At the HSE06 hybrid DFT level, Cd2PbCs2Te4 (C2/m) shows a computed min. direct gap of 2.12 eV, a computed electronic band gap E_g with SOC included of 1.60 eV and a computed minimum vertical band gap in the presence of SOC of 1.78 eV.
At the r2SCAN meta-GGA level, Ir3Rh (I4/mmm) shows an average volume of rhodium atoms by Bader partitioning of 12.7 Å3 and an average volume of iridium atoms by Bader partitioning of 14.5 Å3.
At the r2SCAN meta-GGA level, Al6Au12Cu (R-3) shows an interband part of Im ε(ω) at a photon energy of 0.5 eV of 156, an interband part of Im ε(ω) at a photon energy of 0.75 eV of 86, an interband part of Im ε(ω) at a photon energy of 1 eV of 51, an interband part of Im ε(ω) at a photon energy of 1.25 eV of 37, an interband part of Im ε(ω) at a photon energy of 1.5 eV of 28 and an interband part of Im ε(ω) at a photon energy of 2 eV of 20.
According to HSE06 hybrid DFT, CoTcCl6 (C2/m) has a largest absolute integrated magnetization in any Co atomic sphere of 2.67 Bohr magnetons and a largest absolute integrated magnetization in any Tc atomic sphere of 2.12 Bohr magnetons.